the Pd(001)–TiO2(101) (anatase type) interface was studied in r2SCAN+rVV10 (remark: this method failed a lab check: a work of adhesion's change between two substrates), where its W_sep equals 1.05 J m⁻², its min(W_sep, 2γ_metal) equals 1.05 J m⁻² and its contact angle θ equals 120 deg.

Within r2SCAN+rVV10, the orthorhombic BaTiO3(100)/CaF2(110) interface, fit 2 is found to have a W_sep of 1.06 J m⁻², a shortest interfacial contact distance of 1.99 Å and an interfacial dipole of 1.55 eV.

the Cu(001)–ζ-Fe2N-type W2C(101) interface was studied in r2SCAN+rVV10, where its W_sep equals 3.44 J m⁻², its min(W_sep, 2γ_metal) equals 3.44 J m⁻², its contact angle θ equals 45.3 deg and its interfacial distance equals 1.53 Å.

Within r2SCAN+rVV10, the PtTe2(0001)/MnAs(10-11) interface is found to have a W_sep of 1.00 J m⁻², a shortest interfacial contact distance of 2.65 Å and a work function difference (PtTe2 minus MnAs) of 0.962 eV.

Within r2SCAN+rVV10, C2/m BaBiO3(111) on P21/c As2Se3(010) is found to have a W_sep of 0.599 J m⁻², a shortest interfacial contact distance of 1.73 Å and an interfacial dipole of -0.613 eV.

Within r2SCAN+rVV10, P21/m MoTe2(001) on Cmcm ZrTe5(010) is found to have a W_sep of 0.211 J m⁻², a shortest interfacial contact distance of 3.68 Å and a work function difference (MoTe2 minus ZrTe5) of 0.0845 eV.

Fd-3m ZrMo2(111) on Fm-3m ZrO2(111) was studied in r2SCAN+rVV10 (remark: this method failed a lab check: work of separation), where its W_sep equals 2.00 J m⁻².

Within r2SCAN+rVV10, Fm-3m HfC(100) on C2/m Lu2Si2O7(110) (remark: this method failed a lab check: work of separation) is found to have a W_sep of 1.52 J m⁻².

Within r2SCAN+rVV10, Pnma SrCO3(001) on Fm-3m SnF3(111) is found to have a W_sep of 0.818 J m⁻², a shortest interfacial contact distance of 2.21 Å and an interfacial dipole of -1.50 eV.

Within r2SCAN+rVV10, the tetragonal MoO2(001)/Sc2O3(100) interface (remark: this method failed a lab check: work of separation) is found to have a W_sep of 2.12 J m⁻².

Within r2SCAN+rVV10, the Ba2Nb5O9(001)/K2MgH4(001) interface, fit 2 (remark: this method failed a lab check: work of separation) is found to have a W_sep of 0.528 J m⁻².

Within r2SCAN+rVV10, the Rh2P(110)/tetragonal PbTiO3(100) interface, fit 2 (remark: this method failed a lab check: work of separation) is found to have a W_sep of 1.24 J m⁻².

the AgScO2(11-20)/cubic ZrO2(111) interface, fit 2 was studied in r2SCAN+rVV10, where its W_sep equals 1.21 J m⁻², its shortest interfacial contact distance equals 2.09 Å and its interfacial dipole equals -0.911 eV.

the Sb(0001)–orthorhombic perovskite-type YAlO3(001) interface was studied in r2SCAN+rVV10 (remark: this method failed a lab check: a work of adhesion's change between two substrates), where its W_sep equals 0.430 J m⁻² and its min(W_sep, 2γ_metal) equals 0.432 J m⁻².

Pnma SrHfO3(010) on Fm-3m SrS(100) was studied in r2SCAN+rVV10, where its W_sep equals 1.85 J m⁻², its shortest interfacial contact distance equals 2.56 Å and its interfacial dipole equals -0.172 eV.

the Pt(100)/RbHgF3(100) interface was studied in r2SCAN+rVV10 (remark: this method failed a lab check: work of separation), where its W_sep equals 1.68 J m⁻².

the Pd(111)–HfO2(111) (baddeleyite type) interface was studied in r2SCAN+rVV10 (remark: this method failed a lab check: a work of adhesion's change between two substrates), where its W_sep equals 1.28 J m⁻², its min(W_sep, 2γ_metal) equals 1.28 J m⁻² and its contact angle θ equals 109 deg.

Fm-3m SrO(100) on C2/c GdNbO4(110) was studied in r2SCAN+rVV10, where its W_sep equals 0.960 J m⁻², its shortest interfacial contact distance equals 2.25 Å and its interfacial dipole equals -0.582 eV.

Fm-3m Pd(111) on C2/c Nb2O5(100) was studied in r2SCAN+rVV10 (remark: this method failed a lab check: work of separation), where its W_sep equals 1.27 J m⁻².

Within r2SCAN+rVV10, the InSbS3(001)/ZnPtF6(01-12) interface is found to have a W_sep of 0.193 J m⁻², a shortest interfacial contact distance of 2.70 Å and an interfacial dipole of -0.438 eV.

Within r2SCAN+rVV10, the YPt2(111)/Si2N2O(110) interface (remark: this method failed a lab check: work of separation) is found to have a W_sep of 3.07 J m⁻².

Within r2SCAN+rVV10, the CaCd2As2(10-11)/Mg3NF3(100) interface is found to have a W_sep of 0.720 J m⁻², a shortest interfacial contact distance of 2.40 Å and an interfacial dipole of 0.901 eV.

Within r2SCAN+rVV10, the Sn2S3(001)/GaO2H(100) interface is found to have a W_sep of 0.235 J m⁻², a shortest interfacial contact distance of 2.32 Å and an interfacial dipole of -0.187 eV.

Im-3m W(110) on P-6m2 MoP(10-11), fit 4 was studied in r2SCAN+rVV10, where its W_sep equals 4.92 J m⁻², its shortest interfacial contact distance equals 2.46 Å and its work function difference (W minus MoP) equals 0.606 eV.

the Ge2ON2(010)/BaAl2O4(0001) interface was studied in r2SCAN+rVV10, where its W_sep equals 2.33 J m⁻², its shortest interfacial contact distance equals 1.83 Å and its interfacial dipole equals 1.48 eV.

P21/m MoTe2(001) on Pm-3n W(111) was studied in r2SCAN+rVV10, where its W_sep equals 2.41 J m⁻², its shortest interfacial contact distance equals 2.69 Å and its work function difference (MoTe2 minus W) equals 0.483 eV.

the Cu(100)/SrSnO3(010) interface was studied in r2SCAN+rVV10 (remark: this method failed a lab check: work of separation), where its W_sep equals 1.74 J m⁻².

Within r2SCAN+rVV10, the MoP(10-10)/CrB(111) interface, fit 4 is found to have a W_sep of 3.01 J m⁻², a shortest interfacial contact distance of 1.91 Å and a work function difference (MoP minus CrB) of 0.279 eV.

I4/mmm CaO2(001) on R-3m NaInSe2(11-20) was studied in r2SCAN+rVV10, where its W_sep equals 0.386 J m⁻², its shortest interfacial contact distance equals 2.34 Å and its interfacial dipole equals -0.110 eV.

the CaTe(100)/hexagonal CdSe(10-10) interface was studied in r2SCAN+rVV10, where its W_sep equals 0.462 J m⁻², its shortest interfacial contact distance equals 2.94 Å and its interfacial dipole equals -1.14 eV.

the CaF2(111)/MgAl2Se4(0001) interface was studied in r2SCAN+rVV10, where its W_sep equals 0.337 J m⁻², its shortest interfacial contact distance equals 3.30 Å and its interfacial dipole equals 0.278 eV.

Im-3m Fe(110) on R-3m HgIn(01-12) was studied in r2SCAN+rVV10, where its W_sep equals 2.33 J m⁻², its shortest interfacial contact distance equals 2.60 Å and its work function difference (Fe minus HgIn) equals 0.855 eV.